First-principles data

r2SCAN+SOC gives holes in Ga7Te10 (space group R32) (remark: The undoped crystal's own electrons and holes change the coefficient by 10 μV/K or more up to 10¹⁹ per cm³ at 900 K, and the second set's often at heavier doping and lower temperature too. Those values hang on the gap, and on giving electrons and holes the same relaxation time. r2SCAN usually makes a gap too narrow. In the DFT code and without spin-orbit coupling, HSE06 gives these bands a gap of 1.58 eV) a thermopower at 900 K for a doping level of 1e+18 cm⁻³ of 177 uV/K, a thermopower at 900 K for a doping level of 1e+19 cm⁻³ of 465 uV/K, a thermopower at 900 K for a doping level of 1e+20 cm⁻³ of 279 uV/K and a thermopower at 900 K for a doping level of 1e+21 cm⁻³ of 82 uV/K. r2SCAN+rVV10 gives Zn2In2S5 (space group R3m) (at 300 K) a lattice component of thermal conductivity (κ_l) of 3.4 W/m-K, an isotopically pure κ_ph of 3.4 W/m-K, a polycrystalline lattice thermal conductivity (100 nm grain size) of 2.3 W/m-K, a lattice component of thermal diffusivity of 2.0 mm²/s, an isochoric volumetric heat capacity of 1.73 MJ/(m³ K) and an anharmonic phonon linewidth as a percentage of phonon frequency (weighted by heat capacity) of 4.0.